With DFT-r2SCAN, we obtain for the (110) surface of Ni8Pd [I4/mmm] (ending in Ni2Pd over 3 Ni) a work function of 4.91 eV. Calculations on orthorhombic lanthanum yttrium oxide LaY7O12 [I2_12_12_1, No. 24] with DFT-r2SCAN yield a mean atomic volume of 15.3 Å³ per atom.